Simulation summary

MgSeO4 (#63)
functional: MN12-SX
calculated Eg (direct): 5.625 eV

AgHg2BSe4 (#82), -1.6% biaxial strain in the (001) plane
functional: LC-ωPBE
calculated Eg (direct): 5.118 eV